Simulation summary

SevenNet-l3i5 (machine-learned potential) predicts that Lu2YF9 (P-3m1, #164) has a softest optical mode frequency at q = 0 (negative if unstable) of 35.21 cm⁻¹.

RPBE gives Al2Ir (P4/mmm, #123) (+1% uniaxial strain along [110]) a softest optical mode frequency at q = 0 (negative if unstable) of 182.0 cm⁻¹.

EAM (force field) gives Fe3Co4PtNi4 (Pmm2) a softest optical mode frequency at q = 0 (negative if unstable) of 85.26 cm⁻¹.

GGA-PBE gives a sheet of WSe2 a softest optical mode frequency at q = 0 (negative if unstable) of 148.7 cm⁻¹.